DFT results

crystal; space group; method; remark; result
rhombohedral B₂PSb; #160; LDA; doubtful: it includes the strain energy of another functional's geometry; energy of formation 0.12 eV per atom
monoclinic Mg₂Pd₅Ag₄Au; #8; r2SCAN; -; volume 16.1 Å³ per atom